Y₂PdGa₇ (space group P4mm, #99), V_Ga⁰ center (site 1 of 5), 30-atom cell, from the pure elements; HSE (remark: doubtful: it includes the strain energy of another functional's geometry); formation energy E_f 0.93 eV
ScZnSn (space group Pnma), neutral Zn-on-Sn antisite, 24-atom cell, from the pure elements; r²SCAN; formation energy E_f 0.14 eV
CsH₂N (space group P1, #1), V_Cs⁰ center, 52-atom cell, from the pure elements; SCAN+rVV10 (remark: doubtful: it includes the strain energy of another functional's geometry); formation energy E_f 2.94 eV
Ti₃Ir₂NiAl₃ (space group P-62m, #189), Al_Ti⁰ center, 27-atom cell, from the pure elements; SevenNet-0 (machine-learned potential); formation energy E_f 0.06 eV
Cu4SnSb (space group F-43m), neutral Sn vacancy, 24-atom cell, from the pure elements; GGA-PBEsol; formation energy E_f -0.07 eV
ordered In₀.₈₇₅Al₀.₁₂₅As (space group R3m, #160), V_As⁰ center (site 4 of 8), 48-atom cell, from the pure elements; r²SCAN (remark: doubtful); formation energy E_f 2.89 eV
Ga₆PAs₄Sb (space group Cm, #8), As_Ga⁰ center (site 6 of 6), 36-atom cell, from the pure elements; rev-vdW-DF2 (remark: doubtful: it includes the strain energy of another functional's geometry); formation energy E_f 1.91 eV
HgZn2STe2 (space group P3m1), neutral Te vacancy (next to 3 Hg and 1 Zn), 24-atom cell, from the pure elements; LDA; formation energy E_f 0.92 eV